When a silicon dopant on a gallium site (next to 8 Ga, 2 Mg and 2 Zn) in ordered Mg₀.₅Zn₀.₅Ga₃ (P4/mmm, No. 123) (site fraction 1/24) is calculated with HSE06, the DOS within ~0.4 eV of EF is 0.326 states/eV per atom. We ran HSE06 on a neutral cadmium vacancy (next to 2 Se and 2 Te) in ordered CdS₀.₁₂₅Se₀.₂₅Te₀.₆₂₅ (Pmm2, No. 25) (32-atom supercell) (remark: doubtful: the moment doesn't fit the electron count, so bands are partly filled on this k-mesh) and found that its theoretical widest DOS gap near the Fermi level EF is 0.869 eV, its theoretical HOMO-LUMO gap is 0.000 eV, its total magnetic moment per cell is 1.5 Bohr magnetons and its largest atomic spin magnetic moment is 0.399 Bohr magnetons. When the (110) surface of Rb2LaOsO6 (Fm-3m) (9.0 Å film) is calculated with optB88-vdW, the theoretical band gap Eg is 0.00 eV. When the (100) surface of ordered PbS₀.₂Se₀.₄Te₀.₄ (I4mm, No. 107) (9.3 Å slab) is calculated with GAM, the E_vac − E_VBM is 4.32 eV. We ran PBEsol on YAsTe (Pnma, No. 62) and found that its theoretical HOMO-LUMO gap is 0.000 eV. We ran r2SCAN+SOC on Zr substituting for Au in L12 AuCu3 (Pm-3m) (1 in 8) and found that its DOS within ~0.4 eV of EF is 0.335 states/eV per atom. When a neutral In-on-Cu antisite in Cu2InO4 (I41/a) (28-atom cell) is calculated with PBEsol+DMFT, the largest paramagnetic-state d-shell local moment at long times is 0.595 Bohr magnetons and the largest unscreened (instantaneous) d-shell local moment is 0.882 Bohr magnetons. We ran HSE06 on a neutral lithium interstitial defect in Ba₃ZrCr₂O₉ (P3̄m1, No. 164) (30-site supercell, all Δμ = 0 relative to the elemental phases) (remark: doubtful: it includes the strain energy of another functional's geometry) and found that its energy of formation is -1.04 eV. We ran PBEsol on a silicon dopant on a gallium site (site 1 of 3) in Mg₂CuGa₈ (Cmmm, No. 65) (site fraction 1/24) and found that its substitution energy E_sub is 0.53 eV. We ran r2SCAN on the (101̄0) surface of Cs₂CaCdI₆ (P3̄m1, No. 164) (21.4 Å slab) and found that its E_vac − E_VBM is 5.75 eV. We ran r2SCAN on the (110) surface of IrRhZnSi (F4̄3m, No. 216) (8.4 Å slab) and found that its surface energy per unit area is 1.39 J m-2. When Ca substituting for Na in NaYP2O7 (P21) (1 in 4) is calculated with PBEsol, the substitution energy E_sub is 0.80 eV.